Task: estimate the DFT (LDA) result for the point defect Sr<sub>K</sub> in TlKCl<sub>2</sub> (P4/mmm) (1-in-8 replacement).
Answer: calculated widest gap in the density of states around E<sub>F</sub> 2.043 eV and calculated energy separation between the highest filled and lowest empty states 0.000 eV